Computed values

V3Ni (space group Pm-3n), (221) surface by r2SCAN meta-GGA → surface energy γ 2.9 J/m²
orthorhombic Ni-Cu-Bi compound NiCuBi6 (space group Pmn21, #31), (032) surface plane, nonmagnetic calculation by r2SCAN meta-GGA → surface energy γ 0.2 J/m²
triclinic Sc2HfGe4Se9 (space group P-1, #2), (010) surface plane by r²SCAN+rVV10 → surface energy γ 0.3 J/m²
triclinic Li4MoO5 (lithium molybdenum oxide) (space group P-1, #2), (11-1) surface plane by r²SCAN+U → surface energy γ 0.7 J/m²
HgSi2O4 (space group Imma), (101) surface by r2SCAN meta-GGA → surface energy γ 1.3 J/m²
Ta6Co16Si7 G phase, (100) surface plane by r2SCAN meta-GGA → surface energy γ 3.0 J/m²
tetragonal Ba-Ni-Bi compound Ba5Ni2Bi (space group I4/mcm, #140), (211) surface plane by r2SCAN meta-GGA → surface energy γ 0.4 J/m²
cristobalite-type BPO4 (space group I-4, #82), (112) surface plane by r2SCAN meta-GGA → surface energy γ 0.9 J/m²